Simulation summary

Crystal, Symmetry, Method, Shear modulus (Hill average) [GPa], Young's modulus (Hill average) [GPa], Elastic constant C11 [GPa], Elastic constant C12 [GPa], Elastic constant C13 [GPa], Elastic constant C33 [GPa]
V2GaSi, P63/mmc, PET-OMAD-S (machine-learned potential), 71.17, 180.3, 188.8, 63.53, 123.1, 188.9